First-principles data

hydroxylated (101) face of α-cristobalite SiO2 with 4.9 OH nm⁻² present as single silanols, band of the O-H stretch of hydrogen-bonded OH bonded to Si (one mode per cell) at the reacting site after the step O-SiMe3* + AlMe2(OiPr) → O-AlMe(OiPr)* + SiMe4 (earlier: SiMe3(NMe2) binds at O-H and loses NMe2 as HNMe2), cell area 1.6 nm² by r2SCAN+rVV10 (remark: such values missed their lab check in r2SCAN+rVV10; the product may have lower forms; rough for a hydrogen-bonded group) => fundamental frequency in the Morse oscillator model 2530 1/cm